Calculated properties

A neutral Mn interstitial in LaMn4Al8 in I4/mmm (26-atom cell) was studied in PBEsol (remark: not the ground state; doubtful), where its electronic density of states near the Fermi level (within about 0.4 eV) equals 0.744 states/eV per atom, its spin polarization near EF equals -13.25 %, its cell spin magnetic moment equals 9.294 μB and its maximum local spin moment equals 2.383 μB.
cubic ordered Nb₃Te₀.₅Se₀.₅ in Pm3̄ was studied in LDA, where its electronic density of states near the Fermi level (within about 0.4 eV) equals 0.532 states/eV per atom.
Within MS-B86bl, Ru_{Pt}× in tetragonal Sc₃RuPt₂ in P4/mmm (24 atoms per supercell) is found to have an electronic density of states near the Fermi level (within about 0.4 eV) of 0.377 states/eV per atom.
Within HSE12s, In_{Ge} in tetragonal BaMgAgGe₂ in I4̄m2 (sublattice concentration 1/18) is found to have an electronic density of states near the Fermi level (within about 0.4 eV) of 0.243 states/eV per atom.
Sr3Ti2RuO9 in Cmmm was studied in LDA, where its electronic density of states near the Fermi level (within about 0.4 eV) equals 0.261 states/eV per atom, its spin polarization near EF equals -1.27 % and its maximum local spin moment equals 0.328 μB.
cubic Sc₃ZrO in Pm3̄m was studied in HISS, where its electronic density of states near the Fermi level (within about 0.4 eV) equals 1.058 states/eV per atom.
Within rMS-RPBEl, Pd substituting for Rh in RhPtCu6 in P4/mmm (1 in 4) is found to have an electronic density of states near the Fermi level (within about 0.4 eV) of 0.654 states/eV per atom.
Al_{In} (site 1 of 2) in rhombohedral In₃Te₄ in R3̄m (sublattice concentration 1/12) was studied in rVV10 (remark: doubtful), where its electronic density of states near the Fermi level (within about 0.4 eV) equals 0.326 states/eV per atom.
Within r²SCAN+rVV10, V_{Pt}× (site 5 of 5) in tetragonal MoCoPt₁₄ in P4/mmm (32 atoms per supercell) is found to have an electronic density of states near the Fermi level (within about 0.4 eV) of 0.999 states/eV per atom, a spin polarization near EF of -1.68 %, a cell spin magnetic moment of 6.549 μB and a maximum local spin moment of 2.368 μB.
Within r²SCAN, Ca substituting for Pd (site 2 of 2) in TiAl3-type Pd3In in I4/mmm (1 in 24) is found to have an electronic density of states near the Fermi level (within about 0.4 eV) of 0.383 states/eV per atom.
orthorhombic PtAu₃B₄ in C222 was studied in r²SCAN, where its electronic density of states near the Fermi level (within about 0.4 eV) equals 0.257 states/eV per atom.
Within optB88-vdW, Y_{Ir}× in tetragonal Y₂IrRh in P4/mmm (32 atoms per supercell) is found to have an electronic density of states near the Fermi level (within about 0.4 eV) of 0.522 states/eV per atom.
MgHfPd2 in Fm-3m was studied in r²SCAN+rVV10, where its electronic density of states near the Fermi level (within about 0.4 eV) equals 0.557 states/eV per atom.
Within r²SCAN, a neutral Ge vacancy (next to 1 Ge, 4 Si and 5 W) in W3MoGe4Si4 in P4mm (48-atom cell) is found to have an electronic density of states near the Fermi level (within about 0.4 eV) of 0.232 states/eV per atom.
Within HSEsol, Sc_{La}× in hexagonal LaScCu₄ in P6/mmm (24 atoms per supercell) is found to have an electronic density of states near the Fermi level (within about 0.4 eV) of 0.586 states/eV per atom.
Within r²SCAN, cubic ordered Mn₃Si₀.₂₅Ge₀.₇₅ in Pm3̄m (remark: doubtful: the cells may be in different spin or electronic states, so their differences needn't come from the stated change) is found to have an electronic density of states near the Fermi level (within about 0.4 eV) of 0.596 states/eV per atom, a spin polarization near EF of 32.59 %, a maximum local spin moment of 3.267 μB and a mixing energy relative to Mn₃Ge and Mn₃Si in the Fm3̄m structure of 6.164 meV per atom.
Pb_{Ta} in 1T-tantalum disulphide (Pb doping level: 5.56%) was studied in r²SCAN+D3(BJ) (remark: doubtful: the cells may differ in a second way, such as a distortion that only some of them made, so their differences needn't come from the stated change), where its electronic density of states near the Fermi level (within about 0.4 eV) equals 0.367 states/eV per atom.
Within LDA, Sr2Rh4BiSb3 in C222 is found to have an electronic density of states near the Fermi level (within about 0.4 eV) of 0.699 states/eV per atom.
Within SOGGA11, orthorhombic Nb₆Zr₂VCr₃ in Cmmm is found to have an electronic density of states near the Fermi level (within about 0.4 eV) of 1.236 states/eV per atom.
Within r²SCAN, V_{Ga}× (6-fold site) in rhombohedral ordered In₁.₅Ga₁.₅Se₄ in R3̄m (28 atoms per supercell) is found to have an electronic density of states near the Fermi level (within about 0.4 eV) of 0.107 states/eV per atom.
Within HSE06, a neutral C vacancy (site 3 of 8) in TaSiC2 in R3m (48-atom cell) is found to have an electronic density of states near the Fermi level (within about 0.4 eV) of 0.220 states/eV per atom.
orthorhombic Pd₁₄CuBi in Amm2 was studied in MS-PBEl, where its electronic density of states near the Fermi level (within about 0.4 eV) equals 1.308 states/eV per atom.
Within r²SCAN, vanadium substituting for nickel in rhombohedral LaNiO₃ in R3̄c (sublattice concentration 1/8) (remark: doubtful) is found to have an electronic density of states near the Fermi level (within about 0.4 eV) of 0.108 states/eV per atom.
Bi_{Se} (next to 1 Ag and 3 Cr) in tetragonal Cr₄AgZnSe₈ in I4̄m2 (sublattice concentration 1/16) was studied in r²SCAN, where its electronic density of states near the Fermi level (within about 0.4 eV) equals 0.247 states/eV per atom, its spin polarization near EF equals 35.92 %, its cell spin magnetic moment equals 24.22 μB and its maximum local spin moment equals 3.114 μB.